formula	symmetry	system	functional	remark	energy of substitution [eV]
Ba2PtCu	R3m	Rb substituting for Ba (site 1 of 2), 1 in 14	PBEsol	-	1.02
Cd3SnS4	P4/mmm, tetragonal	Sb(S) (next to 5 Cd and 1 Sn), 1 in 16	PET-OMAD-S (machine-learned potential)	-	1.64
Nb3CrAl2C2	P3m1, trigonal	Sn(Al) (15-fold site), 1 in 8	PET-OMAD-S (machine-learned potential)	-	0.23
CaTaPd6	P4/mmm, tetragonal	Cu(Pd) (next to 4 Ca and 8 Pd), 1 in 24	SevenNet-0 (machine-learned potential)	-	0.79
ordered In0.5Al0.5P0.25Sb0.75	P1, triclinic	As(Sb) (site 1 of 3), 1 in 12	PBEsol	-	-0.31
rhombohedral Bi2Te3	-	Si(Te) (6-fold site), 1 in 21	rVV10	-	2.66
BaRh2GaAs	I4mm	Pb substituting for As, 1 in 5	optPBE-vdW	doubtful: it includes the strain energy of another functional's geometry	1.53
Th5Pb4	P63/mcm, hexagonal	Sn(Pb) (8-fold site), 1 in 16	SCAN+rVV10	doubtful: it includes the strain energy of another functional's geometry	-0.30
Ga3Al4P4As3	R3m, rhombohedral	S(P) (site 2 of 4), 1 in 12	r2SCAN	-	0.59
Sr2Au4InSn3	P-4m2, tetragonal	Mg(In), 1 in 4	BEEF-vdW	doubtful: it includes the strain energy of another functional's geometry	-0.47
BGO (Bi4Ge3O12)	-	As(Bi), 1 in 8	HSE06	-	0.45
Fr4TlF5	I4	Cl substituting for F (5-fold site), 1 in 15	HSE06	-	1.67
V5Se4	I4/m, tetragonal	Li(V) (12-fold site), 1 in 15	r2SCAN	-	0.90
Sc5AsTe5	C2/m, monoclinic	Lu(Sc) (site 3 of 3), 1 in 20	r2SCAN+SOC	doubtful: it includes the strain energy of another functional's geometry	-0.12
Ti4AuIn3	P4/mmm, tetragonal	Zn(In) (site 2 of 2), 1 in 12	r2SCAN	-	0.19
CdSnP2 chalcopyrite	-	Hg(Cd), 1 in 8	SOGGA11	doubtful: it includes the strain energy of another functional's geometry	0.48
NbSi4C5	P3m1	Bi substituting for Nb, 1 in 7	r2SCAN	-	3.65
Ti5Ni3	P4/mmm	Mn substituting for Ti (14-fold site), 1 in 20	MACE-MPA-0 (machine-learned potential)	-	0.59
YInSe2	R-3m, rhombohedral	Sn(Y), 1 in 7	PBEsol	-	3.79
monoclinic Zn7MgSe2Te6	Cm, no. 8	B incorporated on the Zn sublattice (site 6 of 7), 1 in every 14 substituted	HSE06	-	4.14
zinc-blende BP	#216	copper at the boron position, 1 out of 27	MS2	doubtful: it includes the strain energy of another functional's geometry	3.92
NbNi2Zn3	P4/mmm, tetragonal	Pt(Ni), 1 in 8	r2SCAN	-	-0.68
VW2B2	P4/mbm, tetragonal	Hf(V), 1 in 6	SOGGA11	doubtful: it includes the strain energy of another functional's geometry	1.22
Pt2Al3	P-3m1, trigonal	Ta(Pt), 1 in 18	OFR2	doubtful: it includes the strain energy of another functional's geometry	4.78
chalcopyrite-type ZnGeP2	-	Pd(Zn), 1 in 8	PBEsol	doubtful	0.65
Ge3N4	P31c	Ta substituting for Ge (site 2 of 2), 1 in 12	WC	doubtful: it includes the strain energy of another functional's geometry	-0.24
CdP2	Pna21	Ni substituting for Cd, 1 in 8	r2SCAN+rVV10	-	0.93
ordered In0.5Ga0.5Se0.875Te0.125	P1, triclinic	Tl(In) (site 1 of 4), 1 in 8	HSE06+D3(BJ)	doubtful: it includes the strain energy of another functional's geometry	0.80
HfTi3Mo4C8	P-1	Si substituting for C (site 2 of 3), 1 in 24	MACE-MPA-0 (machine-learned potential)	-	1.74
ZrTe	P-6m2, hexagonal	Pb(Zr), 1 in 18	HSE06	-	3.45
In2AlSb3	P1	Ge substituting for Al, 1 in 6	HSE06	-	0.42
Rb3RhH6	Fm-3m	Cs substituting for Rb (6-fold site), 1 in 12	HSE06	-	0.22